DFT results

Crystal & Case & Method & Remark & Result \\
\hline
Nb + Nb system (two neutral atoms in free space) & spin-polarized (unrestricted), lowest state found & scalar-relativistic CCSD(T) & unlike r2SCAN's & difference between the numbers of majority- and minority-spin electrons at 2 Å 2 \\
an isolated pair of neutral Cu and Lu atoms & lowest electronic state found, spin-unrestricted & scalar-relativistic ωB97M-V & unlike r2SCAN's & difference between the numbers of majority- and minority-spin electrons at 1.8 Å 0.00 \\
two-atom system of uncharged Tc and Ru in free space & spin-polarized (unrestricted), lowest state found & scalar-relativistic CCSD(T) & less sure, as one determinant describes the pair poorly; unlike r2SCAN's & difference between the numbers of majority- and minority-spin electrons at 2 Å 1 \\
two-atom system of uncharged Na and Nb in free space & spin-polarized (unrestricted), lowest state found & scalar-relativistic r2SCAN & spin-contaminated, so the true ground state's may differ & difference between the numbers of majority- and minority-spin electrons at 1.6 Å 4; difference between the numbers of majority- and minority-spin electrons at 1.8 Å 4; difference between the numbers of majority- and minority-spin electrons at 2.6 Å 4 \\
two-atom system of uncharged V and Rb in free space & spin-polarized (unrestricted), lowest state found & scalar-relativistic r2SCAN & - & difference between the numbers of majority- and minority-spin electrons at 2 Å 6; difference between the numbers of majority- and minority-spin electrons at 2.2 Å 6; difference between the numbers of majority- and minority-spin electrons at 2.4 Å 6; difference between the numbers of majority- and minority-spin electrons at 2.6 Å 4; difference between the numbers of majority- and minority-spin electrons at 2.8 Å 4 \\
two-atom system of uncharged S and Ca in free space & spin-polarized (unrestricted), lowest state found & scalar-relativistic Hartree-Fock & unlike r2SCAN's & difference between the numbers of majority- and minority-spin electrons at 0.2 Å 4; difference between the numbers of majority- and minority-spin electrons at 0.25 Å 4; difference between the numbers of majority- and minority-spin electrons at 0.7 Å 6; difference between the numbers of majority- and minority-spin electrons at 0.8 Å 6; difference between the numbers of majority- and minority-spin electrons at 1.5 Å 2 \\
two-atom system of uncharged F and Bi in free space & spin-polarized (unrestricted), lowest state found & scalar-relativistic ωB97M-V & unlike r2SCAN's & difference between the numbers of majority- and minority-spin electrons at 0.35 Å 2 \\
two-atom system of uncharged He and Be in free space & spin-polarized (unrestricted), lowest state found & scalar-relativistic Hartree-Fock & unlike r2SCAN's & difference between the numbers of majority- and minority-spin electrons at 0.45 Å 2; difference between the numbers of majority- and minority-spin electrons at 0.5 Å 2; difference between the numbers of majority- and minority-spin electrons at 1 Å 2; difference between the numbers of majority- and minority-spin electrons at 1.1 Å 2; difference between the numbers of majority- and minority-spin electrons at 1.2 Å 2 \\
two-atom system of uncharged K and Os in free space & spin-polarized (unrestricted), lowest state found & scalar-relativistic Hartree-Fock & unlike r2SCAN's & difference between the numbers of majority- and minority-spin electrons at 1.8 Å 3 \\
two-atom system of uncharged Ni and Cd in free space & spin-polarized (unrestricted), lowest state found & scalar-relativistic r2SCAN & - & difference between the numbers of majority- and minority-spin electrons at 0.35 Å 2; difference between the numbers of majority- and minority-spin electrons at 0.4 Å 2; difference between the numbers of majority- and minority-spin electrons at 0.5 Å 0.00; difference between the numbers of majority- and minority-spin electrons at 0.6 Å 0.00; difference between the numbers of majority- and minority-spin electrons at 0.7 Å 0.00; difference between the numbers of majority- and minority-spin electrons at 0.8 Å 0.00 \\
two-atom system of uncharged Zr and Pd in free space & spin-polarized (unrestricted), lowest state found & scalar-relativistic r2SCAN & - & difference between the numbers of majority- and minority-spin electrons at 1.6 Å 2; difference between the numbers of majority- and minority-spin electrons at 1.8 Å 2; difference between the numbers of majority- and minority-spin electrons at 2 Å 2; difference between the numbers of majority- and minority-spin electrons at 2.2 Å 2 \\
two-atom system of uncharged La and Pt in free space & spin-polarized (unrestricted), lowest state found & scalar-relativistic r2SCAN & - & difference between the numbers of majority- and minority-spin electrons at 0.4 Å 3; difference between the numbers of majority- and minority-spin electrons at 0.45 Å 3; difference between the numbers of majority- and minority-spin electrons at 0.5 Å 1; difference between the numbers of majority- and minority-spin electrons at 0.6 Å 3; difference between the numbers of majority- and minority-spin electrons at 0.8 Å 5; difference between the numbers of majority- and minority-spin electrons at 0.9 Å 1 \\
two-atom system of uncharged H and Ga in free space & spin-polarized (unrestricted), lowest state found & scalar-relativistic Hartree-Fock & unlike r2SCAN's & difference between the numbers of majority- and minority-spin electrons at 0.7 Å 2 \\
an isolated pair of neutral P and Mo atoms & lowest electronic state found, spin-unrestricted & scalar-relativistic CCSD(T) & unlike r2SCAN's & difference between the numbers of majority- and minority-spin electrons at 0.2 Å 1 \\
two-atom system of uncharged Rb and Re in free space & spin-polarized (unrestricted), lowest state found & scalar-relativistic r2SCAN & - & difference between the numbers of majority- and minority-spin electrons at 2.8 Å 4; difference between the numbers of majority- and minority-spin electrons at 3 Å 4 \\
two-atom system of uncharged He and Bi in free space & spin-polarized (unrestricted), lowest state found & scalar-relativistic r2SCAN & - & difference between the numbers of majority- and minority-spin electrons at 1.4 Å 1; difference between the numbers of majority- and minority-spin electrons at 1.5 Å 1; difference between the numbers of majority- and minority-spin electrons at 1.6 Å 1; difference between the numbers of majority- and minority-spin electrons at 1.8 Å 1; difference between the numbers of majority- and minority-spin electrons at 2 Å 3; difference between the numbers of majority- and minority-spin electrons at 2.2 Å 3 \\
two-atom system of uncharged Co and In in free space & spin-polarized (unrestricted), lowest state found & scalar-relativistic CCSD(T) & unlike r2SCAN's & difference between the numbers of majority- and minority-spin electrons at 1.3 Å 2; difference between the numbers of majority- and minority-spin electrons at 1.5 Å 0.00 \\
an isolated pair of neutral Cd and La atoms & lowest electronic state found, spin-unrestricted & scalar-relativistic Hartree-Fock & unlike r2SCAN's & difference between the numbers of majority- and minority-spin electrons at 0.6 Å 3; difference between the numbers of majority- and minority-spin electrons at 0.7 Å 3; difference between the numbers of majority- and minority-spin electrons at 1 Å 3; difference between the numbers of majority- and minority-spin electrons at 1.3 Å 3; difference between the numbers of majority- and minority-spin electrons at 1.4 Å 3 \\
two-atom system of uncharged Na and Ti in free space & spin-polarized (unrestricted), lowest state found & scalar-relativistic Hartree-Fock & unlike r2SCAN's & difference between the numbers of majority- and minority-spin electrons at 0.6 Å 3; difference between the numbers of majority- and minority-spin electrons at 0.7 Å 3; difference between the numbers of majority- and minority-spin electrons at 0.8 Å 5; difference between the numbers of majority- and minority-spin electrons at 0.9 Å 5 \\
two-atom system of uncharged Fe and Br in free space & spin-polarized (unrestricted), lowest state found & scalar-relativistic MP2 & less sure, as one determinant describes the pair poorly; unlike r2SCAN's & difference between the numbers of majority- and minority-spin electrons at 2 Å 5 \\
two-atom system of uncharged F and La in free space & spin-polarized (unrestricted), lowest state found & scalar-relativistic PBE0 & unlike r2SCAN's & difference between the numbers of majority- and minority-spin electrons at 1 Å 0.00; difference between the numbers of majority- and minority-spin electrons at 1.1 Å 0.00 \\
an isolated pair of neutral Cr and Ru atoms & lowest electronic state found, spin-unrestricted & scalar-relativistic r2SCAN & - & difference between the numbers of majority- and minority-spin electrons at 0.25 Å 0.00; difference between the numbers of majority- and minority-spin electrons at 0.3 Å 0.00; difference between the numbers of majority- and minority-spin electrons at 0.35 Å 0.00; difference between the numbers of majority- and minority-spin electrons at 0.4 Å 0.00; difference between the numbers of majority- and minority-spin electrons at 0.45 Å 0.00; difference between the numbers of majority- and minority-spin electrons at 0.5 Å 2 \\
two-atom system of uncharged O and Ca in free space & spin-polarized (unrestricted), lowest state found & scalar-relativistic r2SCAN & - & difference between the numbers of majority- and minority-spin electrons at 0.1 Å 2; difference between the numbers of majority- and minority-spin electrons at 0.5 Å 2; difference between the numbers of majority- and minority-spin electrons at 0.6 Å 2; difference between the numbers of majority- and minority-spin electrons at 0.8 Å 0.00; difference between the numbers of majority- and minority-spin electrons at 0.9 Å 0.00; difference between the numbers of majority- and minority-spin electrons at 1 Å 0.00 \\
two-atom system of uncharged Ta and Tl in free space & spin-polarized (unrestricted), lowest state found & scalar-relativistic ωB97M-V & unlike r2SCAN's & difference between the numbers of majority- and minority-spin electrons at 1.8 Å 2; difference between the numbers of majority- and minority-spin electrons at 2 Å 0.00; difference between the numbers of majority- and minority-spin electrons at 2.2 Å 4; difference between the numbers of majority- and minority-spin electrons at 2.4 Å 4 \\